Simulation summary

Calculations on ZrCl₄ adsorption complex on hydroxylated m-HfO₂(-111) (2.3 terminal OH/nm², 2.3 bridging OH/nm², 2.3 H₂O/nm²) (molecular adsorption, coverage 0.76 nm⁻²) with ωB97M-V//r2SCAN+rVV10 (remark: not checked against measurements; a bond of the surface opens) yield an energy of adsorption, negative when adsorption is favorable of -2.99 eV.